Simulation summary

We ran a mean-field microkinetic model on rev-vdW-DF2 (worse than guessing on published processes) on a two-step thermal ALD recipe for Rh on Rh(211) (Rh(EtCp)(chd) → H₂) (doses: 10 Pa for 2 s then 100 Pa for 10 s, with 5 s purges, chd: 1,3-cyclohexadiene) (remark: this model missed its lab check; every site acts as a step edge in the model; the precursor already loosens a ligand as it lands; the model has no sink for the precursor's carbon, so any that stays limits growth; no growth of Rh; that may be false, as this functional puts deposition too far uphill) and found that its net Rh growth per cycle at 100 °C is 0.013 atoms/nm².